threefold-coordinated Ga atom with one dangling bond and three N neighbours, near the interface between SiO2 and the polar faces of Al0.25Ga0.75N, 0.6 Å into the Al0.25Ga0.75N from interface 1, the metal face, (0001), of Al0.25Ga0.75N against SiO2, total charge 0, reaction: among the atoms of Ga• + HCl, a step that breaks Ga-Cl, Ga-H, Ga-O and Cl-H and forms Al-Cl and O-H / RPBE (remark: one path at one site in one model; a more direct path may be much lower; may include a change elsewhere in the stack; not checked against measurements) / ETS relative to neutral DB + HCl(g): 0.76 eV
a Si dangling bond (backed by two Si and one Ge) near the interface of SiO2 on Si0.5Ge0.5(001) strained to Si, 0.8 Å into the Si0.5Ge0.5 from interface 2, total charge 0, reaction: Si• + HCl → Si-Cl + H / HSE06 (remark: one path at one site in one model; a route with other bond changes is lower; the released atom ends up bonded, not free; not checked against measurements) / ETS relative to neutral DB + HCl(g): 1.84 eV
Si DB backed by three Si atoms near the Si(001)/Al2O3 interface, 0.5 Å into the Si from interface 2, the lower (001) face of Si against Al2O3, total charge 0, reaction: among the atoms of Si• + HCl, a step that breaks O-H / r2SCAN (remark: one path at one site in one model; a more direct path may be much lower; more than one step, with one saddle converged; not checked against measurements) / ETS relative to neutral DB + HCl(g): 0.62 eV